compound; symmetry; case; functional; remark; E_vac − EF [eV]
HfTaS2Se2; -; sheet; LDA; doubtful; 5.1
tetragonal HfZrNb2Si2; I4mm; (100) facet, 7.6 Å film; LDA; -; 4.2
hexagonal Co2AgAl; P-6m2; (11-20) facet, 6.7 Å film; r2SCAN; -; 4.4
monoclinic TaSnS4; C2/m; 2D form, 5 layers; r2SCAN+D3(BJ); doubtful; 5.8
tetragonal MgLaRhGe2; I-4m2; (100) facet, 10.4 Å film; HSEsol; -; 3.7
Mg3RhCu2; -; slab cut parallel to the (110) plane, about 9 Å thick; WC; -; 3.7
tetragonal BaCo2Ge2; I4/mmm; (100) facet, 5.9 Å film; HSE06; -; 3.3
Hf2PbC; P63/mmc; (11-20) surface, 5.0 Å film; PBEsol; -; 3.5
tetragonal CoPdNi2; P4/mmm; (110) facet, 9.1 Å film; PBEsol; -; 5.0
tetragonal Ta2Ni3; P4/nmm; (110) facet, 6.6 Å film; HSE06; -; 4.7
trigonal HfNbSnS6; P312; 2D form, 1 layer; rev-vdW-DF2; -; 6.0
orthorhombic Rh2AgZn3; Cmmm; (010) facet, 12.7 Å film; rev-vdW-DF2; -; 5.0
VMn5Ga4; P4/mmm; (110) surface, 8.0 Å film; PBEsol; doubtful; 4.8
monoclinic Nb2Ti3C5; C2/m; (100) facet, 13.3 Å film; HISS; -; 4.0
rhombohedral RbPdF6; R-3m; (11-20) facet, 3.9 Å film; PBEsol; -; 8.5
orthorhombic La2AgCu; Pmc21; (110) facet, 7.3 Å film; PBEsol; -; 3.8
cubic RhPtNiGa; F-43m; (110) facet, 8.4 Å film; PBEsol; -; 5.0
tetragonal Zr2AuGe2; P4/mbm; (100) facet, 3.4 Å film; PBEsol; -; 4.6
tetragonal Fe5PtPd3Ni; P4mm; (110) facet, 7.5 Å film; r2SCAN+rVV10; -; 4.6
tetragonal Y3Ge2; P4/mbm; (101) facet, 7.3 Å film; r2SCAN; -; 3.1
tetragonal RhNbO4; I41md; (100) facet, 10.1 Å film; mBEEF; -; 6.3
tetragonal MgTaIr2; P4/mmm; (110) facet, 8.5 Å film; vdW-DF3-opt1; -; 4.8
orthorhombic SrCaAuAl; Amm2; (010) facet, 8.7 Å film; PBEsol; -; 3.0
CaPdBi; -; (100) film, about 11 Å thick (on the ordered crystal's own axes); HSE06; -; 3.9